Simulation summary

Calculations on an S atom (in FS; bonded to F, and to 3 W of the surface) of reacted SF6 (split into FS (on W) and 5 × F (on W)) on bare W(110) (coverage 0.88 per nm²) with r2SCAN+rVV10 (remark: other products may be lower) yield a bond length S-F of 1.72 Å, a shortest bond length S-W (to the surface) of 2.40 Å, a longest bond length S-W (to the surface) of 2.41 Å and a height above the adsorbate-free surface's top heavy atom of 1.7 Å. With DFT-r2SCAN, we obtain for Ni substituting for Al at the Σ3 (111)[1-10] symmetric tilt grain boundary in NiAl with the CsCl structure (substituting on the most open Al site, one antisite atom per 0.57 nm²) (remark: not checked against measurements) a segregation energy from a substitutional site in bulk NiAl (negative if bound) of 0.15 eV. Calculations on a vacancy–Mg defect pair (V_{Cu}–Mg_{Cu}) in cubic Cu [Fm-3m] (in the lowest-lying minimum on its diffusion path) with DFT-r2SCAN (remark: the same calculation in PBEsol missed its lab check) yield a relaxation volume of 1.6 Å³. Calculations on InP3 [R-3m] (r2SCAN structure) with DFT-PBEsol yield a product ρλ of resistivity and mean free path (constant mean free path, along a) of 58.7 ×10⁻¹⁶ Ω m², a product ρλ of resistivity and mean free path (constant mean free path, along c) of 61.7 ×10⁻¹⁶ Ω m² and a product ρλ of resistivity and mean free path (constant mean free path, from the conductivity's mean over directions) of 59.7 ×10⁻¹⁶ Ω m². With LAK + Boltzmann transport with a constant mean free path, we obtain for Nb5N6 [P63/mcm] (r2SCAN structure) (remark: not checked against measurements) a transverse orbital magnetoresistance Δρ/ρ (averaged over three axes, with field times mean free path at 100 T nm) of 2.2 %, a transverse orbital magnetoresistance Δρ/ρ (averaged over three axes, with field times mean free path at 1000 T nm) of 42 %, a longitudinal orbital magnetoresistance Δρ/ρ (averaged over three axes, with field times mean free path at 100 T nm) of 0.90 % and a longitudinal orbital magnetoresistance Δρ/ρ (averaged over three axes, with field times mean free path at 1000 T nm) of 16 %. With ωB97M(2) with measured sublimation enthalpies and rev-vdW-DF2's formation energy of the solid, we obtain for the reaction TaBr5(g) + 3/2 Si3H8(g) → TaSi2(s) + 5/2 SiBr2(g) + 6 H2(g) (remark: the same calculation in ωB97M-V missed its lab check) a reaction enthalpy at 298 K of 1.38 eV. With PBE0-D3(BJ)//ωB97X-D3(BJ) (ωB97X-V for some structures), we obtain for the gas-phase oxidative addition Ru(chd)(CO)2 + H2O → RuH(chd)(OH)(CO)2 (chd: 1,3-cyclohexadiene) (remark: the same calculation in ωB97M-V missed its lab check on transition metals' reaction enthalpies; a species has a lower, rearranged form) a reaction enthalpy at 298 K of 12.1 kJ/mol. With r2SCAN with HSE06 band edges, we obtain for a substitutional Ir impurity at the Hf site (Ir_{Hf}) in m-HfO2 (under the most favourable growth conditions for the dopant, Δμ_Ir = -0.66 eV and Δμ_Hf = -9.21 eV relative to the elemental phases) (remark: not checked against measurements) a formation energy with Fermi level at valence band top (charge +3) of -1.06 eV, a formation energy with Fermi level at valence band top (charge +2) of -0.74 eV, a formation energy with Fermi level at valence band top (charge +1) of 0.28 eV, a formation energy with Fermi level at valence band top (charge 0) of 1.99 eV, a formation energy with Fermi level at valence band top (charge -1) of 4.58 eV and a formation energy with Fermi level at valence band top (charge -2) of 9.11 eV. Calculations on a Ga atom (bonded to 4 O; 3.40 Å from the defect) at interstitial H (charge -1; as H on metal; nearest metals Ga at 1.7 Å, Zn at 1.7 Å, Ga at 3.0 Å, In at 3.3 Å and Ga at 3.4 Å) in InGaZnO4 in the amorphous phase with LAK on r2SCAN geometries (remark: such values missed their lab check; a learned potential made the glass; the structure isn't a minimum in HSE06; usually not the lowest form at this charge; the sign means little, as η is near 1) yield a quadrupole coupling C_Q of ⁷¹Ga of 17.0 MHz. Calculations on SiCl* dissociation to Cl* and Si* on the Ni(111) surface with rev-vdW-DF2 yield a Si-Cl distance in the transition state (breaking bond) of 2.47 Å, a magnitude of the transition state's imaginary frequency (rigid slab) of 78 cm-1, a net Bader charge on the adsorbate in the transition state of 0.16 e and a zero-point correction to the forward barrier of -0.03 eV. With r2SCAN+rVV10//rev-vdW-DF2, we obtain for W(CH2) adsorbed on Si-terminated tetragonal WSi2(112) (remark: the same calculation in rev-vdW-DF2 missed its lab check) a formation energy (against W(s), CH4(g) and H2(g)) of 1.56 eV. Calculations on cyclo[C(CHC)CH(O)CHCCHCH]* + O* → cyclo[C(CHC)CH(O)CHCCCH]* + OH* on Ru(10-11) with harmonic transition-state theory on RPBE//rev-vdW-DF2 yield a log10 of the forward rate constant in s⁻¹ (200 °C, per site at unit coverages) of -7.6, a log10 of the forward rate constant in s⁻¹ (300 °C, per site at unit coverages) of -4.0, a log10 of the forward rate constant in s⁻¹ (400 °C, per site at unit coverages) of -1.4 and a log10 of the backward rate constant in s⁻¹ (300 °C, per site at unit coverages) of 1.1.